Computed values

r2SCAN+rVV10 on rescaled r2SCAN geometries predicts that the point defect Br$_{i}$ in MoN (space group Pnma) (host N forced off its site and replaced there by Br, exposed to 1 bar HBr + 1 bar H$_{2}$, compound formation suppressed) (remark: not checked against measurements; the defect's cell may have distorted, which slightly raises its energy; the small cell strains the interstitial, raising its energy) has a log10 of the solubility in Br atoms per host atom (100 °C) of -119.8, a log10 of the solubility in Br atoms per host atom (400 °C) of -68.9 and a log10 of the solubility in Br atoms per host atom (800 °C) of -45.2.

r2SCAN+rVV10 on rescaled r2SCAN geometries predicts that the point defect Br$_{i}$ in VSi$_{2}$ (space group P6$_{2}$22) (host Si forced off its site and replaced there by Br, exposed to 1 bar HBr + 1 bar H$_{2}$, compound formation suppressed) (remark: not checked against measurements; the lowest interstitial has a host atom off its site, which may take a high barrier to reach; in the undisturbed crystal it would dissolve less, bind to vacancies much more strongly and perhaps move faster) has a log10 of the solubility in Br atoms per host atom (100 °C) of -119.0, a log10 of the solubility in Br atoms per host atom (400 °C) of -68.3 and a log10 of the solubility in Br atoms per host atom (800 °C) of -44.6.

RPBE on rescaled r2SCAN geometries predicts that the point defect Br$_{i}$ in Ni$_{3}$Al (space group Pm-3m) (1 bar Br$_{2}$ atmosphere, in the absence of compound formation) (remark: not checked against measurements; run without spin, though r2SCAN would give the crystal moments; the small cell strains the interstitial, raising its energy) has a log10 of the solubility in Br atoms per host atom (100 °C) of -80.3, a log10 of the solubility in Br atoms per host atom (400 °C) of -46.8 and a log10 of the solubility in Br atoms per host atom (800 °C) of -31.2.

DFT-r2SCAN predicts that the point defect Br$_{i}$ in Ta (space group Im-3m) (HBr/H$_{2}$ atmosphere at 1 bar per gas, in the absence of compound formation) (remark: not checked against measurements) has a log10 of the solubility in Br atoms per host atom (100 °C) of -63.4, a log10 of the solubility in Br atoms per host atom (400 °C) of -37.4 and a log10 of the solubility in Br atoms per host atom (800 °C) of -25.3.

DFT-r2SCAN predicts that the point defect Br$_{i}$ in TiAl (space group P4/mmm) (HBr/H$_{2}$ atmosphere at 1 bar per gas, in the absence of compound formation) (remark: not checked against measurements; run without spin, though r2SCAN would give the crystal moments) has a log10 of the solubility in Br atoms per host atom (100 °C) of -66.4, a log10 of the solubility in Br atoms per host atom (400 °C) of -39.3 and a log10 of the solubility in Br atoms per host atom (800 °C) of -26.6.

PBEsol on rescaled r2SCAN geometries gives the point defect Br$_{i}$ in Ni$_{3}$Si (space group Pm-3m) (Br kicks out one Si and occupies its site, Br$_{2}$ partial pressure of 1 bar, neglecting compound formation) (remark: not checked against measurements; the small cell strains the interstitial, raising its energy) a log10 of the solubility in Br atoms per host atom (100 °C) of -103.5, a log10 of the solubility in Br atoms per host atom (400 °C) of -59.0 and a log10 of the solubility in Br atoms per host atom (800 °C) of -38.3.

r2SCAN+rVV10 on rescaled r2SCAN geometries predicts that the point defect Br$_{i}$ in PtAl$_{2}$ (space group Fm-3m) (host Pt forced off its site and replaced there by Br, exposed to 1 bar HBr + 1 bar H$_{2}$, compound formation suppressed) (remark: not checked against measurements; the lowest interstitial has a host atom off its site, which may take a high barrier to reach; in the undisturbed crystal it would dissolve less, bind to vacancies much more strongly and perhaps move faster) has a log10 of the solubility in Br atoms per host atom (100 °C) of -24.0, a log10 of the solubility in Br atoms per host atom (400 °C) of -15.2 and a log10 of the solubility in Br atoms per host atom (800 °C) of -11.0.

DFT-r2SCAN predicts that the point defect Br$_{i}$ in TiAl$_{3}$ (space group I4/mmm) (Br kicks out one Al and occupies its site, Br$_{2}$ partial pressure of 1 bar, neglecting compound formation) (remark: not checked against measurements) has a log10 of the solubility in Br atoms per host atom (100 °C) of -67.4, a log10 of the solubility in Br atoms per host atom (400 °C) of -39.2 and a log10 of the solubility in Br atoms per host atom (800 °C) of -26.0.